First-principles data

When single Re atom on freestanding monolayer 1H-WS2 with a V_W defect is calculated with RPBE on r²SCAN+rVV10 geometries (remark: the same calculation in r2SCAN+rVV10 missed its lab check; a second code binds it more weakly), the binding energy (at its deepest site, against the free atom, positive if bound) is 11.42 eV.

When Ag adatom on a free-standing 1H-WS2 monolayer with a V_S2 column vacancy (top and bottom S of the same column missing) (where it lands) is calculated with r²SCAN+rVV10, the Bader charge of Ag is 0.18 e, the Hirshfeld moment of Ag is 0.03 μB, the net spin moment is 1 μB and the shortest Ag-W distance is 2.79 Å.

When the gas-phase reaction ZrCl(OH)3 → Zr(OH)3 + Cl is calculated with PBE0-D3(BJ), the Zr-Cl distance to the leaving ligand in the reactant is 2.382 Å, the total Wiberg-Mayer bond order to the leaving ligand is 0.88, the relaxed force constant of the bond that breaks is 207 N/m, the Bader charge on the leaving ligand in the reactant is -0.69 e and the electronic dissociation energy to unrelaxed fragments is 523 kJ/mol.

We ran optB88-vdW//rev-vdW-DF2 on SiCl3F(a) → SiCl2F(a) + Cl(a) on the Si-terminated (10-12) face of NbSi2 (remark: the same calculation in rev-vdW-DF2 missed its lab check) and found that its activation barrier from the adsorbed reactant is 0.57 eV and its energy of the transition state relative to the gas-phase reactant is 0.08 eV.

When wurtzite AlN with Ga on 4.17% of the cation sites and La on 4.17% of the cation sites (stress-free, one quasi-random Al44Ga2La2N48 cell) is calculated with r²SCAN (remark: the same calculation in r2SCAN+rVV10 missed its lab check), the electromechanical coupling kt² is 5.9 %.

When thermal ALD of CoSi2 on Si-terminated CoSi2(111) from Co2(CO)8, then SiH2Cl2 (doses: 10 Pa for 2 s then 100 Pa for 10 s, with 5 s purges) is calculated with a mean-field microkinetic model on rev-vdW-DF2 (worse than guessing on published processes) (remark: this model missed its lab check; growth from the precursor alone may be false; the model has no sink for the precursor's carbon, so any that stays limits growth; some by-products' volatility is assumed; self-limited growth, with solid SiC favoured), the net Co growth per cycle (300 °C) is 0.47 atoms/nm² and the net Si growth per cycle (300 °C) is 0.85 atoms/nm².

We ran r²SCAN on Hf0.5Zr0.5O2 in the tetragonal P42/nmc structure with Co replacing 6.25% of the cations, charge-balanced by vacancies on 3.12% of the O sites (stress-free, one quasi-random Hf15Zr15Co2O62 cell) (remark: not checked against measurements) and found that its shortest edge of the pseudocubic cell is 5.075 Å, its middle edge of the pseudocubic cell is 5.082 Å and its longest edge of the pseudocubic cell is 5.172 Å.

We ran rev-vdW-DF2 on r²SCAN+rVV10 geometries on Ni adatom on freestanding perfect graphene, biaxially stretched by 6% (remark: not checked against measurements) and found that its barrier to pass through the sheet from where it lands is 3.13 eV.

We ran PBE0-D3(BJ)//ωB97X-D3(BJ) on the gas-phase dissociative electron attachment e⁻ + Ru(EtCp)(CO)2 → Ru(EtCp)(CO)⁻ + CO (remark: not checked against measurements) and found that its thermochemical threshold energy at 0 K is 1.26 eV.

We ran r²SCAN+rVV10 on the band of the O-H stretch of OH bonded to two Hf (one mode per cell) at the reacting site after the step OH* + CF3COOH → O2CCF3* + H2O on hydroxylated m-HfO2(-111) (2.3 terminal OH and 2.3 μ-OH per nm²) (1.3 nm² cell) (remark: not checked against measurements; the product may have lower forms) and found that its infrared intensity (per cell, field normal to the surface) is 23 km/mol.

When the band of the C-C stretch of CH bonded to two C and Hf (mixed with the skeletal bend at Hf bonded to five C and three N; the lower in wavenumber of 2 such; one mode per cell) at the reacting site after the step N-H* + HfCp(NMe2)3 → N-Hf(C5H5)(NMe2)2* + HNMe2 on β-phase Si3N4 (0001) surface with areal densities of 6.0 NH2/nm² and 6.0 NH/nm² (1.5 nm² cell) is calculated with GGA-PBEsol (remark: not checked against measurements; the product may have lower forms), the infrared intensity (per cell, field normal to the surface) is 0.5 km/mol.

When a single Si atom adsorbed on W(110) is calculated with GGA-PBEsol (remark: not checked against measurements), the adsorption energy from the free atom (negative if bound) is -6.093 eV.

We ran rev-vdW-DF2 in Quantum ESPRESSO on VASP's geometries on an antiparallel bilayer of WSe2 midway between AbA BaB and AbA CbC stacking (sites lettered from the bottom, anions in capitals) (remark: not checked against measurements; sensitive to the choice of valence shells) and found that its energy relative to AbA BaB stacking is 22.53 meV per unit cell.

When the initial uptake of MoCl5 after the inhibitor bis(dimethylamino)dimethylsilane (100 Pa; a layer with a one-molecule gap in each cell wherever it stays) on OH-terminated amorphous WO3 (4.1 groups/nm², a model for natively oxidized W) compared to OH-terminated amorphous SiO2 (4.1 groups/nm²) (precursor at 10 Pa) is calculated with transition-state theory on HSE06-D3(BJ)//r²SCAN+rVV10 (no better than guessing on published processes) (remark: r2SCAN+rVV10 missed its lab check on sticking probabilities; first steps on ideal surfaces, not a film's selectivity; one patch of a glass that a learned potential made; the slab has a lower form; this approach missed its lab check on selectivity; uptake on oxidised W is rough), the log10 of the uptake rate on oxidised W over that on SiO2 (250 °C) is 5.3.

When the reaction Ru(acac)2(CO)2 → Ru(acac)2(CO)* + CO (Ru(acac)2(CO)2 = bis(acetylacetonato)dicarbonylruthenium) at a full inhibitor layer of bis(dimethylamino)dimethylsilane (bound by SiMe2(NMe2)2 + H* → SiC4H12N* + C2H7N; 2.1 per nm²), less one molecule per cell, on amorphous SiO2 with 4.1 OH per nm² (1.45 nm² cell, gas at 10 Pa) is calculated with transition-state theory on r²SCAN+rVV10 (remark: not checked against measurements; an unconfirmed saddle; one patch of a glass that a learned potential made; the reference layer relaxed to a lower form; the slab has a lower form; with estimated vibrations), the log10 of the prefactor of the reaction from the adsorbed state in s⁻¹ (250 °C) is 11.0 and the log10 of the rate constant of the reaction from the adsorbed state in s⁻¹ (250 °C) is -12.4.

We ran PBEsol ΔSCF on r²SCAN geometries on substitutional oxygen complexed with substitutional aluminum in cubic diamond (carbon) (charge +1, atom: O with 3 C at 1.62 Å and 1 Al at 1.75 Å, part of the defect) (remark: such values missed their lab check; less sure, as charge may have moved towards the hole) and found that its core-level O 1s binding-energy shift (relative to interstitial O at charge 0) is 3.53 eV.

When randomly placed Si atoms on Rh sites in Rh (space group Fm-3m) (2.9 per 100 lattice sites) is calculated with GGA-PBEsol, the density is 12.5 g/cm³ and the volume change from the perfect crystal with as many sites (uncertain by 0.5 points or more) is -0.3 %.

When interstitial N in AlSb (space group F-43m) (in the growth that favours it most, with chemical potentials relative to the elements of -2.87 eV for N) is calculated with r²SCAN+rVV10 with HSE06 band edges (remark: a lower state may be missing; not checked against measurements), the formation energy with Fermi level at valence band top (charge +1) is 4.08 eV, the formation energy with Fermi level at valence band top (charge 0) is 4.24 eV, the formation energy with Fermi level at valence band top (charge -1) is 5.08 eV, the formation energy with Fermi level at valence band top (charge -3) is 7.31 eV and the formation energy with Fermi level in mid gap is 4.20 eV.

When the gas-phase reaction Ir(acac)(cod) → Ir(CH3)(cod) + CH3C(O)CHCO (acac: acetylacetonate, cod: 1,5-cyclooctadiene) is calculated with r²SCAN+rVV10//PBE0-D3(BJ) (remark: the same calculation in ωB97M-V missed its lab check on main-group barriers; the saddle lies below the separated products; a bond opens before this saddle, over an unknown barrier), the activation enthalpy at 298 K (one step) is 156.7 kJ/mol.

When an O atom (bonded to 5 Ti at 2.08 to 2.33 Å; 0.1 Å from the defect's centre; in the electrode's outer plane) at an N vacancy (in the electrode's outer plane) in a stack of MIM structure with a monoclinic ZrO2(010) dielectric, TiN(001) electrodes and 5.5 × 10¹⁴ cm⁻² of excess O is calculated with r²SCAN ΔSCF (remark: atoms' shifts narrowly missed their lab check; one small model of the interface; includes a wider rearrangement of the stack; atoms move off their sites), the core-level O 1s binding-energy shift (relative to the same atom without the defect) is 0.48 eV.

When an In atom (bonded to 5 O; to 6 O without the defect; 3.32 Å from the defect) at interstitial H (charge -1; as H on metal; nearest metals Zn at 1.6 Å, In at 1.8 Å, Zn at 3.0 Å, Ga at 3.2 Å and In at 3.3 Å) in amorphous InGaZnO4 quenched at 270 K/ps is calculated with LAK on r²SCAN geometries (remark: such values missed their lab check, which had only other elements; a learned potential made the glass; usually not the lowest form at this charge; includes a lasting rearrangement of the glass), the quadrupole coupling C_Q of ¹¹⁵In is 257 MHz.

When interstitial Co in anatase TiO2 (space group I41/amd) is calculated with r²SCAN with HSE06 band edges (remark: a lower state may be missing), the zero phonon line (hole capture at charge +2) is 2.11 eV, the relaxation energy (hole capture at charge +2) is 1.14 eV, the mean phonon energy (hole capture at charge +2) is 60 meV, the lower bound on the Huang Rhys factor (hole capture at charge +2) is 19.0, the classical barrier to nonradiative capture (hole capture at charge +2) is 0.21 eV and the emission width at 300 K (hole capture at charge +2) is 0.68 eV.

When LuOs3B2 (space group P6/mmm) (r2SCAN structure) is calculated with r²SCAN with spin–orbit coupling + Boltzmann transport with a constant relaxation time (remark: the same calculation in r2SCAN missed its lab check on Hall coefficients for a constant mean free path; the mean Hall coefficient's sign depends on the scattering that is assumed), the ordinary weak-field Hall coefficient at 295 K (negative if electron-like) (field along a) is 1.91 ×10⁻¹⁰ m³/C, the ordinary weak-field Hall coefficient at 295 K (negative if electron-like) (field along c) is -0.956 ×10⁻¹⁰ m³/C and the ordinary weak-field Hall coefficient at 295 K (negative if electron-like) (averaged over directions) is 0.952 ×10⁻¹⁰ m³/C.

We ran RPBE//r²SCAN+rVV10 on the etch step *Ir + *Cl → IrCl(g) (the Ir is an adatom, and takes Cl from the terrace) on Cl-covered Ir(111) (1.0 Cl atoms per nm² on the terrace) (1.02 nm² cell) (remark: not checked against measurements; its electronic state is in doubt) and found that its reaction energy (to the adsorbed products, before desorption) is -0.51 eV and its reaction energy (to the adsorbed product in its lowest form found) is -1.43 eV.

We ran r²SCAN on an In atom (neighbours O at 2.09, 2.22, 2.24, 2.30 and 2.45 Å; H at 1.79 Å; nearest metal In at 3.11 Å; 1.79 Å from the defect) at an O vacancy holding two H (charge 0; as two H on metals; the missing O was bonded to 3 In and 1 Zn; nearest metals In at 2.0 Å, In at 2.5 Å, Zn at 2.5 Å, In at 2.7 Å and In at 2.8 Å) in amorphous phase of In-Ga-Zn-O with 5:1:3 cation stoichiometry (remark: such values missed their lab check, which had only other elements; a learned potential made the glass; includes a lasting rearrangement of the glass) and found that its quadrupole coupling C_Q of ¹¹⁵In is -383 MHz and its field-gradient asymmetry η is 0.28.

When the silylation channel of the gas-phase BCl3 + SiHCl3 reaction leading to BCl2SiCl3 + HCl is calculated with CCSD(T)//ωB97X-D3(BJ) (remark: not checked against measurements), the reaction enthalpy at 298 K is 86.3 kJ/mol.

We ran LDA on Ruddlesden-Popper Sr3Sn2O7 (stress-free, space group Cmc21, the ideal Ruddlesden-Popper cell's axes a ≤ b) (remark: not checked against measurements) and found that its mean bond angle at the anions that join octahedra is 157.7 degrees and its largest deviation of a cell angle from 90° is 0.1 degrees.

We ran r²SCAN+rVV10//rev-vdW-DF2 on Ti(C6H6)/Al3Ti(110) (Al-terminated) (remark: the same calculation in rev-vdW-DF2 missed its lab check) and found that its formation energy (against Ti(s), CH4(g) and H2(g)) is 5.46 eV.

We ran r²SCAN on r²SCAN+rVV10 geometries on an N atom (bonded to 2 Ta of the surface) of reacted NF3 (split into N (on Ta) and 3 × F (on Ta)) on distorted form of the adsorbate-free c-TaN(100) surface (coverage 0.65 per nm²) (remark: the thin slab distorts; the surface is metastable, as it has a lower form; other products may be lower) and found that its Bader charge of N (ground state) is -1.28 e, its Bader charge of N (with the core hole, counting its charge) is -1.13 e and its adsorbate's gain of Bader electrons with the core hole (which overstates the charge transfer) is 0.86.

When an O atom (bonded to C, and to Zr of the surface; accepting an H bond from O) of intact adsorbed hexafluoroacetylacetone (enol) on bare m-ZrO2(-111) surface (coverage 0.75 per nm²) is calculated with PBEsol ΔSCF on r²SCAN+rVV10 geometries (remark: its lab check passed, but had no case like this; at best metastable, as a reacted form is lower), the core-level O 1s binding energy (from the vacuum level of the adsorbate-free surface, calibrated to one measured line) is 536.56 eV and the core-level O 1s binding-energy shift (relative to the substrate's own line) is 1.22 eV.

When Ir(CH2CHCH2)(CO)2* → Ir(CH2CHCH2)(CO)* + CO* on Al/Ir-terminated IrAl(110) is calculated with harmonic transition-state theory on RPBE//rev-vdW-DF2, the log10 of the forward rate constant in s⁻¹ (200 °C) is 10.6, the log10 of the forward rate constant in s⁻¹ (300 °C) is 11.0, the log10 of the forward rate constant in s⁻¹ (400 °C) is 11.3 and the log10 of the backward rate constant in s⁻¹ (300 °C, per site at unit coverages) is 5.1.

When the mean line of the regular Ga atoms inside the GaAs in a stack of GaAs(110) with an overlayer of HfO2 is calculated with PBEsol on HSE06 geometries (remark: one small model of the interface), the standard deviation over atoms of the initial-state Ga 2p shift is 0.05 eV.